C₁₆H₂₀CoMo₆N₆O₂₂ in No. 2
functional: r2SCAN+rVV10
conduction-band effective mass: 6.20 m_e

ZnNi₂WO₆ in No. 146
functional: r2SCAN+U
conduction-band effective mass: 4.80 m_e